Task: estimate the DFT (r2SCAN) result for Hg$_{2}$PuF$_{8}$ [#5].
Answer: mean atomic volume 15.0 Å3/atom

Task: estimate the DFT (r2SCAN) result for ScZrRu$_{2}$ [#123].
Answer: mean atomic volume 16.8 Å3/atom

Q: What does DFT (r2SCAN) give for Y2Ru5GeB2 [P4/mbm]?
A: The mean atomic volume is 13.9 Å3/atom.

Q: What does r2SCAN+U give for RbCeIn$_{2}$Cl$_{6}$ [#146]?
A: The mean atomic volume is 35.7 Å3/atom.